- gas-phase protolysis Pt(MeCp)(CH3)3 + HCOOH → Pt(HCOO)(CH3)3 + MeCpH, MeCpH: 1-methylcyclopentadiene: PW6B95-D3(BJ)//ωB97X-D3(BJ) (remark: the same calculation in ωB97M-V missed its lab check on transition metals' reaction enthalpies) reaction enthalpy at 298 K 52.8 kJ/mol
- the gas-phase protolysis Al(CH3)2Cl + H2O2 → Al(CH3)2(OOH) + HCl: PBE0-D3(BJ)//ωB97X-D3(BJ) reaction enthalpy at 298 K 24.3 kJ/mol
- gas-phase reaction AlCpCl2 → AlCpCl + Cl: optB88-vdW//PBE0-D3(BJ) (remark: not checked against measurements) reaction enthalpy at 298 K 448.9 kJ/mol
- the gas-phase reaction Ni(Me-amd)2 → Ni(Me-amd) + Me-amd, Me-amd: N,N'-dimethylacetamidinate: ωB97M(2)//PBE0-D3(BJ) (remark: not checked against measurements) reaction enthalpy at 298 K 389.4 kJ/mol
- the gas-phase protolysis SiCl4 + H2O → SiCl3OH + HCl: CCSD(T)//ωB97X-D3(BJ) reaction enthalpy at 298 K -23.5 kJ/mol
- gas-phase reaction Al(N(CH3)2)2(CH3O) → AlH(N(CH3)2)2 + HCHO: optB88-vdW//PBE0-D3(BJ) (remark: not checked against measurements) reaction enthalpy at 298 K 195.8 kJ/mol
- gas-phase oxidative addition Rh(hfac)(CO)2 + SiH4 → RhH(SiH3)(hfac)(CO)2, hfac: hexafluoroacetylacetonate: PBE0-D3(BJ)//ωB97X-D3(BJ) (remark: the same calculation in ωB97M-V missed its lab check on transition metals' reaction enthalpies) reaction enthalpy at 298 K -0.1 kJ/mol
- homogeneous gas-phase protolytic reaction between SiH3N(CH3)2 and CH3OH producing SiH3OCH3 and HN(CH3)2: CCSD(T)//ωB97X-D3(BJ) reaction enthalpy at 298 K -41.1 kJ/mol
- gas-phase reaction Si(OiPr)4 → Si(OH)(OiPr)3 + propene: ωB97M-V//PBE0-D3(BJ) (remark: not checked against measurements) reaction enthalpy at 298 K 66.3 kJ/mol, Gibbs energy of reaction at 298 K and 1 bar 7 kJ/mol, Gibbs energy of reaction at 500 K and 1 bar -37 kJ/mol, Gibbs energy of reaction at 700 K and 1 bar -80 kJ/mol
- exchange reaction RhCl(CO)2(g) + Zn(C2H5)2(g) → Rh(C2H5)(CO)2(g) + Zn(C2H5)Cl(g): CCSD(T)//ωB97X-D3(BJ) (remark: not checked against measurements) reaction enthalpy at 298 K -95.2 kJ/mol
- the gas-phase reaction In(NiPr2)3 → InH(NiPr2)2 + iPrN=CMe2: PBE0-D3(BJ) (remark: not checked against measurements) reaction enthalpy at 298 K 68.5 kJ/mol, reaction entropy at 298 K and 1 bar 220 J/(mol K)
- gas-phase reaction Hf(N(CH3)2)4 → Hf(CH3NCH2)(N(CH3)2)2 + HN(CH3)2: optB88-vdW//PBE0-D3(BJ) (remark: not checked against measurements) reaction enthalpy at 298 K 254.2 kJ/mol
- gas-phase reaction Mo((CH3)3CN)2(N(CH3)2)2 → Mo((CH3)3CN)2(CH3NCH2) + HN(CH3)2: PBE0-D3(BJ) (remark: not checked against measurements) reaction enthalpy at 298 K 218.2 kJ/mol, reaction entropy at 298 K and 1 bar 173 J/(mol K)
- gas-phase reaction Al(CH3CH2CH2CH2)(CH3)2 → Al(CH3)2 + CH3CH2CH2CH2: CCSD(T)//PBE0-D3(BJ) (remark: not checked against measurements) reaction enthalpy at 298 K 329.3 kJ/mol
- exchange reaction WOCl4(g) + Al(C2H5)3(g) → WO(C2H5)Cl3(g) + Al(C2H5)2Cl(g): PBE0-D3(BJ)//ωB97X-D3(BJ) (remark: not checked against measurements) reaction enthalpy at 298 K -85.3 kJ/mol
- homogeneous gas-phase protolytic reaction between InCl3 and HCOOH producing In(HCOO)Cl2 and HCl: PBE0-D3(BJ)//ωB97X-D3(BJ) reaction enthalpy at 298 K 3.5 kJ/mol
- gas-phase reaction Al(hfac)(CH3)2 → Al(CH3)2 + hfac, hfac: hexafluoroacetylacetonate: PBE0-D3(BJ) (remark: not checked against measurements) reaction enthalpy at 298 K 567.0 kJ/mol, reaction entropy at 298 K and 1 bar 215 J/(mol K)
- gas-phase reaction MoOF4 + Si(NH2)3 → MoF4 + Si(O)(NH2)3, second reactant: a molecular model of a K centre, which is a threefold Si with an unpaired electron; surface modeled: silicon nitride: r2SCAN-D4//ωB97X-D3(BJ) (remark: not checked against measurements; the pair has a much lower bound form, so the molecule may stay on the site instead) reaction enthalpy at 298 K 113.7 kJ/mol
- gas-phase reaction MoOF4 + Si(OSiH3)3 → MoOF3 + SiF(OSiH3)3, second reactant: a molecular model of an E′ centre, which is a threefold Si with an unpaired electron; surface modeled: silica: PBE0-D3(BJ)//ωB97X-D3(BJ) (remark: not checked against measurements) reaction enthalpy at 298 K -243.1 kJ/mol
- the gas-phase protolysis TaF5 + CH3OH → Ta(CH3O)F4 + HF: CCSD(T)//ωB97X-D3(BJ) (remark: the same calculation in ωB97M-V missed its lab check on transition metals' reaction enthalpies) reaction enthalpy at 298 K 0.9 kJ/mol
- the gas-phase protolysis Ni(CH2CHCH2)Cp + N2H4 → Ni(NH2NH)Cp + CH3CHCH2: r2SCAN-D4//ωB97X-D3(BJ) (remark: the same calculation in ωB97M-V missed its lab check on transition metals' reaction enthalpies) reaction enthalpy at 298 K 36.5 kJ/mol
- the gas-phase ligand exchange ScBr3 + SiH3N(CH3)2 → Sc(N(CH3)2)Br2 + SiH3Br: CCSD(T)//ωB97X-D3(BJ) (remark: not checked against measurements) reaction enthalpy at 298 K 40.7 kJ/mol
- gas-phase reaction Ni(acac)2 → Ni(acac)(CH3) + CH3C(O)CHCO, acac: acetylacetonate: rev-vdW-DF2//PBE0-D3(BJ) (remark: not checked against measurements; a ground state's spin is unsure) reaction enthalpy at 298 K 316.4 kJ/mol
- the gas-phase reaction AlMe2(OEt) → AlMe2(OH) + C2H4: ωB97M-V//PBE0-D3(BJ) (remark: not checked against measurements) reaction enthalpy at 298 K 51.9 kJ/mol, Gibbs energy of reaction at 298 K and 1 bar 7 kJ/mol, Gibbs energy of reaction at 500 K and 1 bar -25 kJ/mol, Gibbs energy of reaction at 700 K and 1 bar -58 kJ/mol